First-principles data

Q: What does PBEsol ΔSCF on r2SCAN geometries give for a Ta atom (bonded to 1 O at 2.04 Å and 5 N at 2.07 to 2.31 Å; bonded to the added O; 2.1 Å into the electrode from the electrode's outer plane) at interstitial O (3.3 Å into the electrode from the electrode's outer plane) in a stack of TaN(001)/a-SiO2/TaN(001) (+4.0 O/nm²) (remark: atoms' shifts narrowly missed their lab check; one small model of the interface; includes a wider rearrangement of the stack)?
A: The Ta 4f BE shift vs. TaF5(g) (solid from E_F, gas from E_vac) is -11.34 eV, the E_B(Ta 4f) − mean E_B(Ta 4f, defect-free electrode interior) is 0.01 eV, the Ta 4f ΔBE (initial-state part, ref. mean BE inside the electrode without the defect) is -0.11 eV and the screening term of ΔBE(Ta 4f) vs. avg. BE inside the electrode without the defect is 0.12 eV.